Calculated properties

compound, space group, case, method, result
NaLi2AlF6, R3, -, DFT-r2SCAN, calculated band-gap energy 8.81 eV
La4Cu2N, I4/mmm, -, DFT-r2SCAN, V/N 26.2 Å3/atom
Rb3LiNp2Se6, C2/m, 237Np Mössbauer spectrum, r2SCAN+rVV10, "δIS (Np, rel. to NpAl2) 1 mm/s"
Sr2Fe2O5, Pbcm, -, r2SCAN+U, shear elastic modulus 57.1 GPa; modulus of elasticity 149 GPa; Poisson's ratio σ 0.31; density 4.98 g/cm³; incompressibility K 128 GPa; universal anisotropy factor AU 0.24
Ni3PtAl4, P4/mmm, -, DFT-r2SCAN, V/N 12.4 Å3/atom
YIrCu, Imma, -, DFT-r2SCAN, real part of the relative permittivity at 633 nm -0.95; Im(ε) at 633 nm 28
La6FeNi2, P2_1/c, -, DFT-r2SCAN, plasma energy ħω_p 1.81 eV; rms band velocity at the Fermi level 1.88 ×10⁵ m/s; bulk resistivity × electron mean free path 30.5 ×10⁻¹⁶ Ω m²; plasma frequency along the direction where it is lowest 1.67 eV; ħω_p (max) 1.97 eV; figure of merit ρλ along the optimal transport axis 25.4 ×10⁻¹⁶ Ω m²
BaCaCuF6, Imma, -, r2SCAN+U, distance to the convex hull 64 meV per atom; density 4.47 g/cm³
MgZnSi, Pnma, -, DFT-r2SCAN, intensity reflection coefficient at 450 nm 67 %; intensity reflection coefficient at 550 nm 58 %; intensity reflection coefficient at 633 nm 55 %; intensity reflection coefficient at 650 nm 55 %
Hf2MnFe3, P6_3/mmc, -, DFT-r2SCAN, Fermi-level density of states g(EF) in the presence of SOC 0.40 per eV per atom; E_coh with spin-orbit coupling 5.06 eV per atom
Ag3(AsO4)2, P2_1/c, -, DFT-r2SCAN, effective mass of holes at an angle of 12° to [10−1] 1.4 m_e; effective mass of holes at an angle of 8° to [101] 2.3 m_e; hole effective mass along [010] 5.3 m_e
Sc2Ta4In3C3, C2/c, -, DFT-r2SCAN, formation enthalpy -0.62 eV per atom
Cu8SeS5, F-43m, -, DFT-r2SCAN, CIE 1976 lightness 47; CIE a* -15; CIE 1976 b* coordinate -15; C* value in CIELAB color space 21
K2AgYbCl6, R-3m, -, r2SCAN+rVV10, Yb–Cl nearest-neighbor distance 2.58 angstrom; Ag–Cl nearest-neighbor distance 2.64 angstrom; K–Cl nearest-neighbor distance 3.50 angstrom
Hf4Ir3Pd, Pm, -, DFT-r2SCAN, Fermi-level density of states g(EF) in the presence of SOC 0.71 per eV per atom
TlPbYF6, P4_2nm, -, DFT-r2SCAN, distance to the convex hull 112 meV per atom; E_coh per atom 4.76 eV per atom; density 5.60 g/cm³; formation energy per atom including spin-orbit coupling -3.108 eV per atom